Task: estimate the GGA-PBE result for Ba2TiRuO6 (space group P4/mmm).
Answer: average DOS within approximately ±0.2 eV of the Fermi level 0.376 states/eV per atom